DFT results

Cr-doped tetragonal (P42/nmc) HfO2 with Cr on 6.25% of cation sites and compensating vacancies on 1.56% of O sites (relaxed lattice parameters and positions (zero stress), one Hf30Cr2O63 SQS, no configurational averaging) was studied in r2SCAN+rVV10 (remark: the tetragonal cell is distorted, and is tetragonal only on average), where its cell volume divided by the number of cation sites equals 33.28 Å³ and its net cell spin moment with initial moments aligned parallel equals 6 μB.
Within r2SCAN+rVV10, Pca2₁ Hf0.5Zr0.5O2 with 12.5% La on cation sites and 6.25% F on anion sites (zero stress, single Hf14Zr14La4O60F4 SQS, homogeneous polarization switching via the tetragonal phase) (remark: the tetragonal structure is distorted) is found to have a volume per cation at the transition state of 35.40 Å³ and a computed energy gap (at the transition state) of 4.63 eV.
tetragonal HfO2:Y,Nb (P42/nmc, 6.25% Y and 6.25% Nb relative to all cations) (in-plane cell vectors of the polar phase's (001) plane scaled by 0% biaxial strain, own orientation of lowest energy, one special quasi-random Hf28Y2Nb2O64 cell) was studied in r2SCAN+rVV10 (remark: the tetragonal cell is distorted, and is tetragonal only on average), where its cell volume divided by the number of cation sites equals 33.39 Å³ and its mean in-plane stress (tensile positive) equals -0.9 GPa.
Within r2SCAN+rVV10, cation-deficient wurtzite Zn0.67Mg0.33O with 4.17% of cation sites vacant to compensate Al on 8.33% of cation sites (relaxed lattice parameters and positions (zero stress), one Zn26Mg16Al4O48 SQS, no configurational averaging) is found to have a cell volume divided by the number of cation sites of 22.94 Å³, a unit-cell c/a ratio of 1.572 and an average internal structural parameter u of 0.3944.
Within r2SCAN+rVV10, Pca2₁ ZrO2 with Gd on 6.25% and Ta on 6.25% of the cation sites (zero external stress, one special quasi-random Zr28Gd2Ta2O64 cell, domain-wall-free switching with interchange of the spacer and polar layers) (remark: 4f levels left out) is found to have a volume per cation at the transition state of 34.25 Å³ and a computed energy gap (at the transition state) of 4.29 eV.
Within r2SCAN+rVV10, polar orthorhombic (Pca21) Hf0.5Zr0.5O2 with La on 6.25% of the cation sites and compensating vacancies on 1.56% of the O sites ((001) film at +1% biaxial strain, one quasi-random Hf15Zr15La2O63 cell, uniform polarization reversal through the tetragonal structure) (remark: the tetragonal structure is no minimum here, so the path may pass by others) is found to have a volume per cation at the transition state of 34.69 Å³ and a computed energy gap (at the transition state) of 3.92 eV.
Pca2_1 Hf0.5Zr0.5O2:(La,Si) with 12.5% La and 6.25% Si on the cation sublattice and 3.12% charge-compensating V_O on the O sublattice (relaxed lattice parameters and positions (zero stress), one Hf13Zr13La4Si2O62 SQS, no configurational averaging) was studied in r2SCAN+rVV10, where its cell volume divided by the number of cation sites equals 35.03 Å³ and its average anion off-centering along the polar direction, relative to the fluorite sites equals 0.220 Å.
Within r2SCAN+rVV10, tetragonal (P42/nmc) Hf0.5Zr0.5O2 with Al on 12.5% of the cation sites and compensating vacancies on 3.12% of the O sites (clamped to the polar phase's (001) plane at +2% biaxial strain, in its own lowest orientation, one quasi-random Hf14Zr14Al4O62 cell) (remark: the tetragonal cell is distorted, and is tetragonal only on average) is found to have a cell volume divided by the number of cation sites of 33.94 Å³ and a mean in-plane stress (tensile positive) of 7.4 GPa.